DFT results

According to rVV10, a sheet of NbMoS3Se in Cm (1 layer) has a cleavage energy E<sub>cl</sub> of 0.5 J m-2.

According to rVV10, a 2D sheet of NbWS<sub>3</sub>Se in Pm (layer number N = 1) has a cleavage energy E<sub>cl</sub> of 0.5 J m-2.

According to r2SCAN+rVV10, a sheet of Ge4SSe3 in Cmc21 (2 layers) has a cleavage energy E<sub>cl</sub> of 0.5 J m-2.

According to PET-OMAD-S+D3(BJ) (machine-learned potential), a sheet of ZrSnS4 in Pmc21 (2 layers) has a cleavage energy E<sub>cl</sub> of 0.6 J m-2.

At the rVV10 level, a sheet of Zr2Sn3S7Se3 in Cm (2 layers) shows a cleavage energy E<sub>cl</sub> of 0.4 J m-2.

According to r2SCAN+rVV10, a 2D sheet of HfTiS<sub>4</sub> in C2/m (thickness of 4 layers) has a cleavage energy E<sub>cl</sub> of 0.3 J m-2.

At the r2SCAN+D3(BJ) level, a 2D sheet of ZrNbTe<sub>4</sub> in C2/m (thickness of 2 layers) shows a cleavage energy E<sub>cl</sub> of 0.4 J m-2.

According to r2SCAN+D3(BJ), a 2D sheet of BiSb<sub>3</sub>S<sub>3</sub>Te<sub>3</sub> in Pm (thickness of 2 layers) has a cleavage energy E<sub>cl</sub> of 0.3 J m-2.